DFT results

alpha-Al2O3, La_{Al}–La_{Al}, charge +1, spin 1/2, about C1 symmetry, nucleus: Al with 6 O at 1.80 to 2.01 Å, 1.96 Å from the atom with the most spin | HSE06 hybrid DFT | ²⁷Al quadrupolar coupling constant 4.30 MHz | EFG asymmetry (V_xx − V_yy)/V_zz 0.58 | Voronoi atomic spin population ρ -0.008 electrons | spin-up minus spin-down s occupation in the atom's PAW sphere -0.002 electrons | site-projected net spin of p character (PAW sphere) -0.004 electrons | N_d↑ − N_d↓ in the atom's PAW sphere -0.002 electrons
2H-AlN, B_{Al}–V_{Al}, charge -1, spin 1, about C1 symmetry, nucleus: Al with 4 N at 1.87 to 1.95 Å, 1.95 Å from the atom with the most spin | PBEsol on HSE06 geometries (remark: the sign means little, as η is near 1) | ²⁷Al quadrupolar coupling constant 5.21 MHz